Within PBEsol ΔSCF on r2SCAN+rVV10 geometries, an O atom (in HO2; bonded to H and O) of reacted O2 (turned into HO2 (with H from the slab, on C)) on 4H-SiC(000-1), with one H on each top C atom (coverage 1.02 per nm²) (remark: not checked against measurements; other products may be lower; less sure, as electrons probably drifted into a level that the hole pulls down) is found to have an oxygen 1s core-electron binding energy shift (ΔCEBE) from O bonded to 2 H in gaseous H2O of -3.87 eV.
Sn on the Zr site (SnZr) in orthorhombic ZrSi2 (space group Cmcm) was studied in PBEsol on r2SCAN geometries (remark: not checked against measurements), where its defect formation energy of dissolved Sn, chemical potentials fixed by bulk Sn and bulk Zr equals 5.11 eV.
Within ωB97M-V//ωB97X-D3(BJ), the gas-phase oxidative addition Cu(hfac) + CH3CH2I → Cu(C2H5)(hfac)I (hfac: hexafluoroacetylacetonate) is found to have an Eckart transmission coefficient for the highest-energy transition state at 100 °C of 1, an Eckart transmission coefficient for the highest-energy transition state at 200 °C of 1, an Eckart transmission coefficient for the highest-energy transition state at 300 °C of 1 and an Eckart transmission coefficient for the highest-energy transition state at 400 °C of 1.
Within RPBE//rev-vdW-DF2, HI* → H* + I* on Si-terminated NbSi2(10-12) with 7.8 F/nm² precoverage (1.53 nm² cell) (remark: the layer has a lower arrangement that the search missed; the barrier may be too high, as the path starts above the reactants' lowest state; the surface itself rearranges; counts from the reactant's rearranged layer; the top may be too high, as its layer is in a higher form than the reactant's; any barrier to entering the layer is left out) is found to have a transition-state energy referenced to the vapor-phase reactant of 0.95 eV.
Co on Hf's site in HfSiO4 (space group I41/amd) (charge -2, spin 3/2, about Cs symmetry, nucleus: Hf with 8 O at 2.04 to 2.33 Å, 3.5 Å from the atom with the most spin) was studied in HSE06 (remark: hardly checked against measurements for such a metal; the isotropic part lacks core polarization), where its ¹⁷⁷Hf Fermi contact hyperfine interaction equals -0.73 MHz and its ¹⁷⁷Hf dipolar HFC A_dip (A∥ = A_iso + 2A_dip) equals 0.07 MHz.
surface decomposition of AlHI* to AlH* + I* on the Al termination of NiAl(100) was studied in optB88-vdW//rev-vdW-DF2 (remark: the same calculation in rev-vdW-DF2 missed its lab check), where its E_TS − E_IS, with the adsorbed reactant as initial state equals 0.15 eV.
Within PBEsol ΔSCF on r2SCAN+rVV10 geometries, a C atom (in C4H10Ga; bonded to 3 H and C; one of 2 alike) of the adsorbed product of the step O-H* + GaEt3 → O-GaEt2* + C2H6 on hydroxylated rutile SnO2(110), with 4.7 terminal OH and 4.7 bridging OH per nm² (coverage 0.78 per nm²) (remark: its lab check passed, but had no case like this; the product may have lower forms) is found to have a C 1s binding energy (referenced to the vacuum level of the adsorbate-free surface, calibrated to one measured line) of 289.43 eV.
Within harmonic transition-state theory on r2SCAN+rVV10//rev-vdW-DF2, the decomposition (CH3)2NNH2* → N(CH3)2* + NH2* at 2.3 (EtCp) nm⁻² precoverage on Mo(110) (1.75 nm² cell) (remark: the same calculation in rev-vdW-DF2 missed its lab check on clean surfaces' barriers; any barrier to entering the layer is left out; may be too fast, as any rise to the separated fragments isn't counted) is found to have a log10(reaction probability per collision from the gas) at 300 °C, site blocking by the layer ignored of -0.7.
Within HISS, Pd on the In site (PdIn) in ZB InP (net spin 3 μB at charge 0 and 2 μB at charge -1) (remark: the spin is unsure; such values missed their lab check) is found to have a photon energy of vertical emission on electron capture at charge 0, if radiative of 0.76 eV, a Franck-Condon photoionization energy for electron release from charge -1 of 1.14 eV, a photon energy of vertical emission on hole capture at charge -1, if radiative of 0.59 eV and a vertical photoionisation energy for hole release from charge state 0 of 0.97 eV.
niobium in place of an tantalum atom in amorphous Ni50Ta50 (mean over sites) was studied in r2SCAN (remark: this method missed its lab check; a learned potential made the glass; only 1 site gave a value; sites were chosen for an easy hop of the host's atom), where its ΔQ relative to Ta self-diffusion (ΔE_m − E_b, vacancy mechanism, E_b > 0 for attraction) equals -0.11 eV.
Within HSE06 on r2SCAN geometries, an O atom (bonded to 3 Ga; 3.06 Å from the defect) at an O vacancy (charge 0; the missing O was bonded to 3 Ga; nearest metals Ga at 1.5 Å, Ga at 1.6 Å, Ga at 2.1 Å, Ga at 3.2 Å and Ga at 3.4 Å) in amorphous-phase Ga2O3 (remark: such values missed their lab check; a learned potential made the glass) is found to have a ¹⁷O quadrupolar coupling constant C_Q of 6.11 MHz.
tetragonal (P42/nmc) Hf0.5Zr0.5O2 with Se on 1.56% of the anion sites (stress-free, one quasi-random Hf16Zr16O63Se cell) was studied in r2SCAN+rVV10 (remark: this method missed its lab check; the tetragonal cell is distorted, and is tetragonal only on average), where its average clamped static dielectric constant equals 63.7, its lowest principal low-frequency permittivity at constant strain, electronic plus ionic equals 18.9, its ε_2^S (static, ε_1^S ≤ ε_2^S ≤ ε_3^S, principal values) equals 60.6 and its largest principal static dielectric constant at fixed strain equals 111.4.
Within LAK on r2SCAN geometries, MgZnO2 (Pmc2₁) with 3.12% Sb on the Zn site, 6.6×10²⁰ Sb atoms/cm³ (ordered alloy, periodic array of neutral dopants, at the undoped r2SCAN lattice, site symmetry m, no spin-orbit coupling) (remark: not checked against measurements; another form is close in energy, and other methods may prefer it; one dopant per cell can't show mixed charge states) is found to have a number of free electrons donated by each dopant atom of 1.
The reaction O-Zr(C5H5)(NMe2)2* + H2O → O-Zr(C5H5)(NMe2)(OH)* + HNMe2 (co-reactant's ligand exchange; following O-H* + ZrCp(NMe2)3 → O-Zr(C5H5)(NMe2)2* + HNMe2; the grafted Zr is bonded to two O and one OH of the surface) on hydroxylated HfO2(001) of the monoclinic phase, with 7.6 bridging OH groups per nm² (1.06 nm² cell) was studied in r2SCAN+rVV10 (remark: this method missed its lab check on barriers; a higher saddle may lie on the way; the barrier may be largely the molecule's release from another site), where its ΔE‡ relative to the adsorbed reactants equals 0.82 eV, its energy of the transition state with respect to the infinitely separated reactants equals -0.18 eV and its E_a,rev (from adsorbed products) equals 1.09 eV.
Within r2SCAN+rVV10, the removal of one surface atom as RuI4(g) on initially bare Ru(10-10), after adsorbing 4.4 I per nm² (0.92 nm² cell) (remark: not checked against measurements; an upper bound; r2SCAN+rVV10's magnetism here may be an artefact) is found to have a removal energy of the most easily removed site found, with surface species providing any ligands of 12.45 eV.
Within DD-r2SCAN, a F–Pt defect pair (F_i–Pt_Si) in diamond cubic Si (space group Fd-3m) (net spin 1 μB at charge 0 and 0 μB at charge -1, in a metastable form at charge -1) is found to have a generalised configuration coordinate offset ΔQ between the 0 and -1 charge states of 2.02 amu^½ Å and a maximum displacement of any atom between the q = 0 and q = -1 geometries of 0.10 Å.